intermetallic NiAl2 (space group I4/mcm, #140)
functional: r2SCAN+rVV10
electronic DOS in a window of about ±0.2 eV centered on the Fermi energy: 0.348 states/eV per atom

Fe2Mn2Al (space group R-3m)
functional: GGA-PBEsol
electronic DOS in a window of about ±0.2 eV centered on the Fermi energy: 1.112 states/eV per atom
spin polarisation in the vicinity of the Fermi level: 45.54 %
VRH shear modulus G: 102.2 GPa
Young's modulus (Voigt–Reuss–Hill average): 265.1 GPa
C11: 414.3 GPa
C12: 139.5 GPa

intermetallic Y2NiAg (space group Amm2, #38)
functional: BLYP
electronic DOS in a window of about ±0.2 eV centered on the Fermi energy: 0.717 states/eV per atom
average vF: 4.002 10⁵ m/s

intermetallic Sc2CdGa (space group Fm-3m, #225), on the lattice of Sc2ZnGa
functional: GGA-PBEsol
electronic DOS in a window of about ±0.2 eV centered on the Fermi energy: 0.789 states/eV per atom
average vF: 2.497 10⁵ m/s

copper nickel gold nitride (CuNi2AuN) (space group P4/mmm, #123)
functional: SG4
electronic DOS in a window of about ±0.2 eV centered on the Fermi energy: 0.517 states/eV per atom
VRH shear modulus G: 77.83 GPa
Young's modulus (Voigt–Reuss–Hill average): 209.0 GPa
C11: 374.6 GPa
C12: 173.4 GPa
C13: 147.6 GPa

CSi5 (space group I-4m2, #119)
functional: optB88-vdW
electronic DOS in a window of about ±0.2 eV centered on the Fermi energy: 0.035 states/eV per atom

intermetallic ScPtPdIn (space group F-43m, #216), -3.6% biaxial strain in the (111) plane, other dimensions held
functional: r²SCAN
electronic DOS in a window of about ±0.2 eV centered on the Fermi energy: 0.427 states/eV per atom
average vF: 7.114 10⁵ m/s
strain energy: 53.84 meV per atom
average of the two in-plane principal stresses (tension taken as positive): -15.11 GPa

ordered Mo0.5W0.5Au4 (space group Cmmm, #65)
functional: GGA-PBEsol
electronic DOS in a window of about ±0.2 eV centered on the Fermi energy: 0.496 states/eV per atom
VRH shear modulus G: 46.02 GPa
Young's modulus (Voigt–Reuss–Hill average): 128.2 GPa
νH: 0.393
polycrystalline longitudinal elastic wave velocity vl: 3.741 km/s
polycrystalline transverse sound velocity: 1.573 km/s

intermetallic CaBi (space group P63/mmc, #194)
functional: GGA-PBEsol
electronic DOS in a window of about ±0.2 eV centered on the Fermi energy: 0.342 states/eV per atom
average vF: 7.720 10⁵ m/s

intermetallic Hf3Rh (space group Fm-3m, #225), on the lattice of Nb3Rh
functional: BEEF-vdW
electronic DOS in a window of about ±0.2 eV centered on the Fermi energy: 1.120 states/eV per atom
average vF: 4.149 10⁵ m/s

VTaC (space group R3m)
functional: GGA-PBEsol
electronic DOS in a window of about ±0.2 eV centered on the Fermi energy: 0.743 states/eV per atom
average vF: 2.767 10⁵ m/s
orientationally averaged unscreened plasma frequency: 3.594 eV
in-plane Drude plasma frequency: 3.452 eV
unscreened plasma frequency along c: 3.863 eV
orientationally averaged ρλ figure of merit: 11.83 10⁻¹⁶ Ω m²

Tl4Bi (space group P-3m1)
functional: BEEF-vdW
electronic DOS in a window of about ±0.2 eV centered on the Fermi energy: 0.549 states/eV per atom